Computed values

Formula, Case, Functional, Remark, Core-level In 3d binding-energy shift (relative to its element's mean in the defect-free film) [eV]
reduced-density amorphous InGaZnO₄ (ρ = 4.75 g cm⁻³), "In atom (neighbours O at 2.08, 2.10, 2.11, 2.12 and 2.27 Å; nearest metal Zn at 3.00 Å), defect-free, melt-quenched sample 8", HSE06 ΔSCF on r²SCAN geometries, not checked against measurements; a learned potential made the glass, -0.12